HSE06 hybrid DFT predicts that AgCo5Al6 in Cmmm has a magnetic moment of 0.40 μB per atom.
DFT (PBEsol) predicts that cubic PbVO3 in Pm-3m has a magnetic moment of 0.07 μB per atom.
r2SCAN meta-GGA gives NiVO4 in Imma (-1.2% biaxial strain in the (001) plane) a magnetic moment of 0.17 μB per atom.
DFT (PBEsol) predicts that Hf₂FeN in R-3m, No. 166 has a magnetic moment of 0.18 μB per atom.